Crystal; System; Functional; Remark; Oxygen-17 quadrupolar coupling C_Q [MHz]
InGaZnO4 in a low-density amorphous state at 4.75 g/cm³; O atom (bonded to 4 Zn at 1.94 to 2.05 Å), melt-quench model no. 4, without defects; HSE06 on r2SCAN geometries; "such values missed their lab check; a learned potential made the glass"; -2.53